DFT results

## Ge3Si2 (space group C2/c), Ga substituting for Ge (site 1 of 3), 1 in 18
HSE results
calculated largest eigenvalue gap in the neighborhood of the Fermi level: 0.856 eV
calculated HOMO-LUMO energy gap ΔEHL: 0.000 eV
expt.: Si0.4Ge0.6 (alloy, amorphous): optical gap = 1.53 eV (film, hydrogenated (about 10 at.% H), E04 gap (absorption 10^4 cm-1), photothermal deflection spectroscopy)

## Pt, film with its surfaces parallel to the (10-10) planes, about 10 Å thick, with Ir for the outermost Pt
LDA results
electron work function: 5.96 eV

## Mg4In3Ga2 (space group C2/m, No. 12), V_In[0] defect (next to 3 Ga, 2 In and 7 Mg), 36-atom cell, from the pure elements
GGA-PBEsol results
formation enthalpy: 0.78 eV

## rock salt PuSb, (0 0 1) surface, 6.1 Å film
HSE results
remark: doubtful: it includes the strain energy of another functional's geometry
surface energy: 0.03 J m-2

## Nb2W3MoC6 (space group Pmm2, No. 25), V_W[0] defect (site 3 of 3), 48-atom cell, from the pure elements
r2SCAN+SOC results
remark: doubtful: it includes the strain energy of another functional's geometry
formation enthalpy: 5.45 eV

## ordered Pt3Ge1.5Si0.5 (space group C2/m, No. 12), Pd_Pt defect (next to 3 Ge, 5 Pt and 2 Si), 1 in 18
OFR2 results
average DOS within approximately ±0.4 eV of the Fermi level: 0.354 states/eV per atom

## LaYO4 (space group Cm)
LDA results
remark: doubtful: it includes the strain energy of another functional's geometry
E_form: -3.27 eV/atom

## Ba4SrPbCa2Se6S2 (space group P1)
r²SCAN results
volume per atom: 31.5 Å3/atom

## CrGe2F6 (space group P-1, No. 2), freestanding sheet, 1 layer
HSE06+SOC results
E_vac − E_VBM: 5.45 eV

## YLuO3 (space group R-3, No. 148), (0001) surface, 19.8 Å film
HSE results
conduction band minimum below the vacuum level: 0.86 eV

## LaMnGe (space group P4/nmm, No. 129), V_Mn[0] defect, 24-atom cell, from the pure elements
GGA-PBEsol results
formation enthalpy: 0.62 eV

## ordered GaP0.4Sb0.6 (space group Imm2, No. 44)
r2SCAN+D3(BJ)-ATM results
harmonic average of the effective mass of holes over crystal directions: 0.122 mₑ

## SrMgAu (space group Pnma, No. 62), (0 0 1) surface, 4.5 Å film
r²SCAN results
calculated electronic band gap: 0.00 eV

## Zr3Pt3ZnAl2 (space group Amm2, No. 38)
GGA-PBEsol results
E_form: -0.99 eV/atom

## orthorhombic ZnSiN2 (space group Pna21, No. 33), Ta_Zn defect, 1 in 8
LDA results
remark: doubtful
net spin magnetic moment per cell: 0.950 μB
maximum local spin moment: 0.541 μB

## CuInS2 (space group R3m, No. 160), (11-20) surface, 7.8 Å film
N12-SX results
E_vac − E_VBM: 5.29 eV
expt.: CuInS2 (I-42d): ionisation energy = 5.05 eV

## Au4CuGa2 (space group Pbam, No. 55)
r²SCAN results
volume per atom: 16.6 Å3/atom

## Zr2Cr3Si (space group P63/mmc, No. 194)
HSE12s results
average DOS within approximately ±0.4 eV of the Fermi level: 0.692 states/eV per atom

## Nb4Co2Ag (space group Cmmm, No. 65)
HSE results
volume per atom: 15.3 Å3/atom

## Sr2PdAu5Ga2 (space group P4mm, No. 99)
MACE-MPA-0 (machine-learned potential) results
E_form: -0.58 eV/atom

## YC (space group C2/m, No. 12), (0 1 0) surface, 3.5 Å film
GGA-PBEsol results
electron work function: 2.71 eV

## LaCo2Zn5 (space group Immm, No. 71), (0 1 0) surface, 10.8 Å film
r2SCAN+rVV10 results
electron work function: 4.11 eV

## CsK2HSe2O8 (space group Cm)
OFR2 results
remark: doubtful: the cells may differ in a second way, such as a distortion that only some of them made, so their differences needn't come from the stated change
calculated electronic band gap: 3.70 eV

## Sc2Pt11AuIn2 (space group I4/mmm, No. 139)
r²SCAN results
E_form: -0.76 eV/atom

## LaRuPd2Al4 (space group R-3m, No. 166), Al_Ru[0] defect, 32-atom cell, from the pure elements
r2SCAN+SOC results
remark: doubtful: it includes the strain energy of another functional's geometry
formation enthalpy: 1.86 eV

## ordered WS1.5Te0.5 (space group P3m1, No. 156), S_Te[0] defect (site 2 of 2), 36-atom cell
HSEsol results
calculated largest eigenvalue gap in the neighborhood of the Fermi level: 0.349 eV
calculated HOMO-LUMO energy gap ΔEHL: 0.349 eV

## La2PdGe2 (space group C2/m), Pt substituting for Pd, 1 in 6
PET-OMat-S (machine-learned potential) results
substitution energy E_sub: -0.44 eV

## In2NAs (space group Pmc21, No. 26), (1 1 0) surface, 13.5 Å film
BEEF-vdW results
calculated electronic band gap: 0.32 eV

## LaAgCuGe2 (space group I-4m2, No. 119), (1 0 0) surface, 8.5 Å film
HSE results
calculated electronic band gap: 0.00 eV

## Cs2MgCl4 (space group I4/mmm, No. 139), (0 0 1) surface, 8.4 Å film
LDA results
surface energy: 0.16 J m-2

## ZnAl2Se4 (space group I-42m, No. 121), (1 0 1) surface, 9.7 Å film
sX-LDA results
conduction band minimum below the vacuum level: 4.06 eV

## V3CrMn (space group Cmcm, No. 63), (0 0 1) surface, 4.0 Å film
r²SCAN results
surface energy: 3.17 J m-2